Calculated properties

LDA run on zinc-blende SiGe finished: B0 = 85 GPa
r²SCAN run on cubic MoTi (Pm-3m, No. 221) (remark: doubtful: it includes the strain energy of another functional's geometry) finished: ΔHf = 0.0 eV per atom
r²SCAN run on AgVO3 (Fd-3m) finished: CBM effective mass = 0.61 m_e
PBE run on monoclinic MnCdTe2 (Cm, No. 8), uniaxial [100] strain of +1.5% finished: atomic volume = 34 Å^3/atom
PBEsol run on trigonal ZnS (P3m1, No. 156), -3% (0001) biaxial strain, out-of-plane dimension fixed finished: strain energy = 22.78 meV/atom, average of the two in-plane principal stresses (tension taken as positive) = -6.445 GPa
LAK run on orthorhombic IrRhO4 (Cmmm, No. 65), [100], [001] shear strain component = +1.12% finished: near-Fermi-level density of states (DOS, window half-width ≈ 0.2 eV) = 0.511 states/eV per atom
r²SCAN+rVV10 run on orthorhombic IrRu3 (Imm2, No. 44), +1.6% biaxial strain parallel to (100) finished: near-Fermi-level density of states (DOS, window half-width ≈ 0.2 eV) = 0.795 states/eV per atom, ⟨vF⟩ = 6.044 10⁵ m/s
PET-OMAD-S (machine-learned potential) run on tetragonal VGaMg2P4 (I-4, No. 82), +2% (100) biaxial strain, out-of-plane dimension fixed (remark: without LO-TO splitting) finished: maximum zone-center phonon frequency (no LO-TO splitting) = 405 cm^-1
HSEsol run on perovskite MnRbF3 finished: calculated electronic band gap = 5.3 eV
PET-OMAD-S (machine-learned potential) run on wurtzite InAs finished: ΔHf = -0.2 eV per atom [expt.: InAs (F-43m): formation enthalpy -58.6 kJ/mol (298 K)]
PBE run on rhombohedral RuZrN2 (R-3m, No. 166) finished: lowest Γ-point phonon frequency excluding acoustic modes (imaginary reported as negative) = 102.4 cm^-1
MACE-MPA-0 (machine-learned potential) run on TaV2N3 (P-6m2) finished: Hill shear modulus = 98.52 GPa, Hill Young's modulus EH = 261.7 GPa, single-crystal elastic constant C11 = 429.3 GPa, single-crystal elastic constant C12 = 176.8 GPa, single-crystal elastic constant C13 = 147.8 GPa, single-crystal elastic constant C33 = 483.0 GPa